formula & space group & system & theory & remark & result \\
\hline
Ba$_{2}$LaYSe$_{4}$ & P2/m & neutral Ba vacancy (site 2 of 2), 32-site supercell, all Δμ = 0 relative to the elemental phases & r2SCAN & - & formation enthalpy 1.9 eV \\
Ca2CdSb2 & Pnma & (001) surface, 8.7 Å film & HSE06 & - & ionization potential (IP) 3.5 eV \\
NpOS & P4/nmm & (1 0 0) facet, film thickness 3.7 Å & r2SCAN & doubtful & density of states within about 0.2 eV of the Fermi energy 0.338 states/eV per atom; spin polarisation near the Fermi level 100 % \\
AlHfIr$_{2}$Sr & No. 119 & - & HSE06 & - & density of states within about 0.4 eV of the Fermi energy 0.417 states/eV per atom \\
ScAg$_{3}$Zn$_{2}$ & P6$_{3}$/mmc & Hf atom occupying a Sc lattice site, on 1 of 6 sublattice sites & r2SCAN+SOC & - & density of states within about 0.4 eV of the Fermi energy 0.486 states/eV per atom \\
HfTi$_{5}$N$_{5}$ & P$\bar{1}$ & - & r2SCAN & - & density of states within about 0.4 eV of the Fermi energy 0.460 states/eV per atom \\
Y$_{2}$ScInN$_{4}$ & Pmm2 & (1 0 0) facet, film thickness 11.9 Å & r2SCAN+D3(BJ) & - & electron affinity 2.1 eV \\
Ba$_{2}$Mg$_{3}$Al & R$\bar{3}$m & neutral interstitial Mg, 24-site supercell, all Δμ = 0 relative to the elemental phases & PBEsol & - & formation enthalpy 1.1 eV \\
Sc2GaAl2N5 & R-3m & - & HSE06 & - & calculated largest energy gap near the Fermi level 2.361 eV; calculated E$_{gap}$ (HOMO-LUMO) 2.361 eV \\
Mg$_{2}$LaAs$_{2}$ & P$\bar{3}$m1 & - & PBEsol & - & density of states within about 0.2 eV of the Fermi energy 0.382 states/eV per atom; Voigt–Reuss–Hill shear modulus 38.77 GPa; Young's modulus E in the Hill approximation 97.22 GPa; second-order elastic constant C$_{11}$ 111.5 GPa; second-order elastic constant C$_{12}$ 41.77 GPa; second-order elastic constant C$_{13}$ 45.02 GPa \\
MgZnSe$_{2}$ & I$\bar{4}$2d & (1 1 0) facet, film thickness 6.2 Å & HSE06 & - & calculated E$_{g}$^dir 3.327 eV \\
Hf$_{4}$CuGa & P4/mcc & - & BEEF-vdW & doubtful: it includes the strain energy of another functional's geometry & formation energy per atom -0.2 eV per atom \\
ZrAg$_{5}$ & P4/mmm & (1 1 0) facet, film thickness 4.1 Å & r2SCAN+SOC & - & workfunction 4.0 eV \\
BaMgAu2Zn2 & C2/m & neutral Zn vacancy, 24-atom cell & PBEsol & - & density of states within about 0.4 eV of the Fermi energy 0.433 states/eV per atom \\
In$_{2}$GaN$_{3}$ & P$\bar{3}$m1 & (10$\bar{1}$0) facet, film thickness 11.1 Å & PBEsol+D3(BJ) & doubtful: it includes the strain energy of another functional's geometry & surface energy γ 2.8 J/m² \\
Mn$_{2}$Ga$_{2}$Sn & - & (0001) film, film thickness ~15 Å, plane indexed on the ordered lattice, Al replacing the outermost Ga atoms & PBEsol & - & mean nearest-neighbour distance 2.501 Å; thickness excluding van der Waals radii 13.61 Å; nearest-neighbour distance from a substitution site to the rest of the slab 2.474 Å \\